{"compound": "Cr₄Rb₃F₁₂", "space_group": "R-3m", "method": "r2SCAN+U", "theoretical E_g (direct) [eV]": 0.65}
{"compound": "Fe₂BeO₄", "space_group": "C2", "method": "r2SCAN+U", "volume per atom [Å^3/atom]": 10.9}
{"compound": "OsSr₂O₅", "space_group": "C2/c", "method": "a learned potential, on a structure that the potential relaxed and DFT didn't", "volume after relaxation with a machine-learning interatomic potential instead of DFT [Å^3/atom]": 13.55, "formation energy from a machine-learning potential on its own relaxed structure without DFT relaxation [eV per atom]": -2.184, "MLIP energy above competing phases (MLIP-relaxed structure, no DFT relaxation) [meV per atom]": 55}
{"compound": "RhNa₄O₄", "space_group": "I4/m", "method": "r²SCAN", "density ρ [g/cm^3]": 3.63, "crystal binding energy relative to isolated atoms [eV per atom]": 3.72}